Calculated properties

Within TM, the Ba<sub>3</sub>AlN<sub>3</sub> (0001) surface [No. 176] (slab thickness = 11.1 Å) is found to have an ionization potential of 2.80 eV. The (001) surface of TiGa2 [I41/amd] (6.0 Å film) was studied in HSEsol (remark: doubtful: it includes the strain energy of another functional's geometry), where its surface energy equals 1.59 J m-2. Within HSE, a neutral missing C atom (site 1 of 2) in Ti<sub>5</sub>C<sub>4</sub>O [No. 166] (40-site supercell, all Δμ = 0 relative to the elemental phases) (remark: doubtful: it includes the strain energy of another functional's geometry) is found to have a formation enthalpy of 1.65 eV. A freestanding sheet of ScTaO<sub>4</sub> [No. 10] (3L) was studied in GGA-PBEsol, where its CBM depth below vacuum equals 4.61 eV. the RuIrO<sub>4</sub> (110) surface [No. 109] (slab thickness = 11.2 Å) was studied in HSE, where its computed VBM–CBM gap equals 0.00 eV. Within rMS-RPBEl, Ba<sub>3</sub>Hf<sub>2</sub>MnO<sub>9</sub> [No. 164] is found to have a net magnetic moment μ of 0.20 Bohr magnetons per atom. A neutral missing Si atom in ZrPd<sub>2</sub>Si<sub>2</sub> [No. 139] (25-atom simulation cell) was studied in MS-PBEl, where its density of electronic states g(E) within roughly 0.4 eV on either side of the Fermi level equals 0.527 states/eV per atom. the IrPdCuGa (110) surface [No. 216] (slab thickness = 10.6 Å) was studied in GGA-PBEsol, where its density of electronic states g(E) within roughly 0.2 eV on either side of the Fermi level equals 0.572 states/eV per atom. A freestanding sheet of V<sub>2</sub>Sn<sub>2</sub>S<sub>3</sub>Se<sub>5</sub> [No. 8] (1L) was studied in rVV10, where its energy of cleavage equals 0.42 J m-2. the MnFe<sub>2</sub>Ga (010) surface [No. 71] (slab thickness = 6.0 Å) was studied in DFT-LDA, where its net magnetic moment μ equals 1.58 Bohr magnetons per atom. Within r²SCAN, a neutral missing As atom (site 2 of 3) in InGa<sub>7</sub>As<sub>3</sub>Sb<sub>5</sub> [No. 6] (32-atom simulation cell) is found to have an avg. 1NN radial relaxation around the defect (+ outward, − inward) of -0.211 Å and a displacement d<sub>max</sub> of the most displaced host atom of 0.809 Å. The (001) surface of La3FeC3 [Cmcm] (8.2 Å film) was studied in HSE, where its computed VBM–CBM gap equals 0.00 eV. Within GGA-PBEsol, Ca<sub>2</sub>PbSnO<sub>6</sub> [No. 14] is found to have a shear modulus (VRH average) of 65.37 GPa, a Hill-averaged Young's modulus of 169.3 GPa, a ν (Hill average) of 0.295, an aggregate compressional wave velocity V<sub>P</sub> of 5.919 km s⁻¹ and a S-wave velocity of the polycrystalline material of 3.192 km s⁻¹. Within MACE-MPA-0+D3(BJ) (machine-learned potential), Cu<sub>4</sub>ZnCdGe<sub>2</sub>S<sub>2</sub>Se<sub>6</sub> [No. 8] is found to have a S-wave velocity of the polycrystalline material of 1.977 km s⁻¹ and an elastic Debye temperature θ<sub>D</sub> of 238.6 K. the Mg<sub>2</sub>Pb<sub>3</sub>S<sub>3</sub>Se<sub>2</sub> (11-20) surface [No. 160] (slab thickness = 6.0 Å) was studied in HSE, where its CBM depth below vacuum equals 3.98 eV. W incorporated on the Mo sublattice in Mo<sub>6</sub>GaSi [No. 200] (sublattice concentration 1/24) was studied in mBEEF (remark: doubtful: it includes the strain energy of another functional's geometry), where its substitution energy equals 0.30 eV. ZrTa<sub>2</sub>N<sub>4</sub> [No. 63] was studied in HSE, where its heat of formation equals -1.32 eV per atom. Within PET-MAD-S 1.6 (machine-learned potential), CaAgAu<sub>3</sub>P<sub>2</sub> [No. 38] is found to have a heat of formation of -0.37 eV per atom. the HfPdAgAl (110) surface [No. 216] (slab thickness = 13.6 Å) was studied in MS-PBEl, where its surface energy equals 1.47 J m-2. Ag<sub>2</sub>PdCoF<sub>6</sub> [No. 2] was studied in HSEsol, where its maximum local spin moment equals 2.676 μB. Within HSE, Ca substituting for La in La2Cu2O5 [Pbam] (1 in 8) (remark: doubtful: it includes the strain energy of another functional's geometry) is found to have a substitution energy of 2.12 eV. A film with its surfaces parallel to the (11-20) planes of Pd<sub>2</sub>AsTe (around 8 angstroms thick, outermost tellurium swapped out for sulfur) was studied in TM, where its E<sub>vac</sub> − E<sub>F</sub> equals 5.02 eV. Mo substituting for Si (site 3 of 3) in 6H-SiC [P63mc] (1 in 24) was studied in r²SCAN, where its lattice parameter a equals 3.095 Å, its lattice parameter c equals 15.18 Å, its average distance from the dopant site to its 4 nearest neighbors equals 2.028 Å and its relative variation of the volume per atom equals 1.610 %. the SrPtO<sub>3</sub> (11-20) surface [No. 148] (slab thickness = 11.1 Å) was studied in r²SCAN, where its CBM depth below vacuum equals 3.80 eV.